DFT results

Within PBEsol, Sr₂TiRuO₆ (P4/mmm, no. 123) (+3.6% (100) biaxial strain, out-of-plane dimension fixed) (remark: doubtful) is found to have a strain energy of 35.41 meV/atom and an average in-plane stress (σ_xx + σ_yy)/2 (tensile > 0) of 12.68 GPa.
CsO₃Cl (Pmn2₁, no. 31) (+4.5% (100) biaxial strain, out-of-plane dimension fixed) was studied in LDA, where its strain energy equals 12.71 meV/atom and its average in-plane stress (σ_xx + σ_yy)/2 (tensile > 0) equals 2.333 GPa.